RhAsSe (No. 198), temperature: 600, bands: hse06, carriers: electrons, doping: 19 / AMSET without the carriers' screening of phonons (r2SCAN's bands fitted to HSE06's, with spin-orbit coupling) / rate at which polar phonons scatter electrons in the pure crystal at 600 K 25.0 per ps / Seebeck coefficient with 10¹⁹ electrons per cm³ at 600 K by AMSET -537 μV/K
GeSbSe (No. 52), temperature: 600, bands: hse06, carriers: electrons, doping: 19 / AMSET without the carriers' screening of phonons (r2SCAN's bands fitted to HSE06's, with spin-orbit coupling) / rate at which polar phonons scatter electrons in the pure crystal at 600 K 84.9 per ps / Seebeck coefficient with 10¹⁹ electrons per cm³ at 600 K by AMSET -364 μV/K
ZnCdSb2 (No. 19), temperature: 600, bands: hse06, carriers: electrons, doping: 19 / AMSET without the carriers' screening of phonons (r2SCAN's bands fitted to HSE06's, with spin-orbit coupling) / rate at which polar phonons scatter electrons in the pure crystal at 600 K 29.8 per ps / Seebeck coefficient with 10¹⁹ electrons per cm³ at 600 K by AMSET -325 μV/K